Al4PAsSb2 (R3m); DFT-HSE06; calculated direct band gap 1.111 eV
CaCo2P2(100) surface (I4/mmm, tetragonal), 3.8 Å slab; DFT-r2SCAN (remark: doubtful); work function Φ 4.0 eV
Cu3Al2 (C2/m); DFT-PBEsol; minimum distance between any two atoms 2.528 Å
pyrite-type iridium oxide(001) surface, 9.7 Å slab; SevenNet-0 (machine-learned potential); γ_surf 1.0 J/m²
NbW2V3C3 (R3, rhombohedral); PET-OMat-S (machine-learned potential); volume per atom 12 Å³ per atom
ordered GeTe0.75S0.25, nanosheet; DFT-PBE; average nearest-neighbour interatomic distance 2.590 Å; thickness excluding van der Waals radii 3.090 Å; cell length a 8.358 Å; cell parameter along the b axis 8.730 Å; average nearest-neighbor distance around S (CN = 3) 2.453 Å; average nearest-neighbor distance around Te (CN = 3) 2.861 Å
Mg3Cd5Se2Te6 (Cm), As substituting for Te (site 6 of 6), 1 in 18; DFT-PBE (remark: doubtful: it includes the strain energy of another functional's geometry); substitution energy 1.5 eV
Sc2TiSiO7 (Cm, monoclinic), neutral V_O (site 4 of 5), 33-site supercell, all Δμ = 0 relative to the elemental phases; SevenNet-0 (machine-learned potential); defect formation enthalpy ΔHf 6.6 eV
LaIn3 (Pm-3m, cubic); SevenNet-0 (machine-learned potential); volume per atom 28 Å³ per atom
Fe3Co5Pt8 (Amm2, orthorhombic); MACE-MPA-0 (machine-learned potential); Hill shear modulus 101.9 GPa; Hill Young's modulus EH 265.4 GPa
B20 manganese monogermanide(001) surface, 9.5 Å slab; DFT-PBE; work function Φ 4.3 eV
cadmium tin phosphide chalcopyrite(110) surface, 8.3 Å slab; DFT-r2SCAN; average nearest-neighbour interatomic distance 2.499 Å; film thickness (nucleus to nucleus) 7.059 Å; minimum distance between any two atoms 2.416 Å